| crystal | symmetry | theory | position of the reflectivity dip [nm] | dip reflectivity R_dip [%] |
|---|---|---|---|---|
| Sc2TaFe | P4mm, #99 | DFT-r2SCAN | 550 | 47 |
| ScCoPdGa | F-43m | DFT-r2SCAN | 600 | 47 |
| Ca2Cu3ZnSn4 | P-4m2 | DFT-r2SCAN | 580 | 44 |
| La3NiGa3Sn2 | P-62m, #189 | DFT-r2SCAN | 540 | 50 |
| Sc3IrO | Cmcm, #63 | DFT-r2SCAN | 460 | 34 |
| Mn2CoPd | P4/mmm, #123 | DFT-r2SCAN | 530 | 44 |
| CaCu3Al5 | Cmcm, #63 | DFT-r2SCAN | 600 | 60 |
| Sc4Pd2Pt3 | C2/m, #12 | DFT-r2SCAN | 440 | 37 |
| Co3Ni | Pm-3m, #221 | DFT-r2SCAN | 470 | 55 |
| 1T-molybdenum disulfide | P-3m1, #164 | r²SCAN+rVV10 | 440 | 26 |
| ZrW4Mo5 | P4/mmm, #123 | DFT-r2SCAN | 480 | 52 |
| Y4ZrIr5 | P4/mmm, #123 | DFT-r2SCAN | 450 | 33 |
| Ba3PdAs4 | Immm, #71 | r²SCAN+rVV10 | 400 | 36 |
| ThCu2Si2 | I4/mmm, #139 | DFT-r2SCAN | 690 | 49 |
| TaRuBe | P-62m | DFT-r2SCAN | 420 | 53 |
| LaOsSi | P4/nmm, #129 | DFT-r2SCAN | 710 | 36 |
| Ti2MnFe3 | P63/mmc, #194 | DFT-r2SCAN | 400 | 52 |
| HfTaSi2As2 | P4mm | DFT-r2SCAN | 670 | 42 |
| HfAsTe | Immm, #71 | DFT-r2SCAN | 440 | 37 |
| Sc5CuAu4 | P4/mmm | DFT-r2SCAN | 500 | 24 |
| MnCuZn2 | Fm-3m | DFT-r2SCAN | 480 | 25 |
| NaAg4Br6 | Amm2, #38 | r²SCAN+rVV10 | 690 | 4 |
| FeCoIr | I4mm | DFT-r2SCAN | 460 | 48 |
| Sr2Pd2Zn | Immm, #71 | DFT-r2SCAN | 600 | 46 |